Computed values

| Formula | Symmetry | System | Theory | Remark | Average transverse strain [%] |
|---|---|---|---|---|---|
| trigonal TaMoS3Se | P3m1 | -1% axial strain in the [1-100] direction | rev-vdW-DF2 | - | 0.221 |
| rhombohedral Sc3InN4 | R-3m | -3% axial strain in the [0001] direction | DFT (PBEsol) | - | 0.644 |
| rhombohedral Ga2PBi | R3m | -1% axial strain in the [0001] direction | DFT (PBE) | - | 0.239 |
| trigonal InAlN2 | P3m1 | +3% axial strain in the [0001] direction | DFT (PBEsol) | - | -0.746 |
| tetragonal NaFeAs | P4/nmm | -2% axial strain in the [001] direction | DFT (PBE) | doubtful | 0.412 |
| rhombohedral ScLaBiFeO6 | R3 | -0.75% axial strain in the [0001] direction | r2SCAN meta-GGA | not the ground state | 0.145 |
| ferroelectric LiNbO3 | R3c | +1% axial strain in the [11-20] direction | DFT (PBEsol) | - | -0.220 |
| tetragonal Ba2TiSnO6 | P4/mmm | -2.4% axial strain in the [001] direction | r2SCAN meta-GGA | - | 0.631 |
| Mg3H4O5 | P-3m1 | +0.8% uniaxial strain along [1-100] | PBE+D3(BJ) | - | -0.154 |
| trigonal Al3NPSb | P3m1 | -1.5% axial strain in the [11-20] direction | DFT (PBEsol) | - | 0.414 |
| trigonal SiC | P3m1 | +1% axial strain in the [0001] direction | DFT (PBEsol) | - | -0.090 |
| trigonal GeSi2C2Sn | P3m1 | +1.6% axial strain in the [11-20] direction | DFT (PBEsol) | - | -0.399 |
| trigonal Bi2Se | P-3m1 | +3.6% axial strain in the [11-20] direction | PBE+D3(BJ) | - | -1.294 |
| FePt2Ni9 | P4/mmm | +1% uniaxial strain along [001] | DFT (PBE) | - | -0.371 |
| trigonal Cs3BiSbBr9 | P3m1 | -2.4% axial strain in the [1-100] direction | DFT (PBE) | - | 0.685 |
| CdZn4S5 | R3m | -1% uniaxial strain along [0001] | DFT (PBEsol) | - | 0.283 |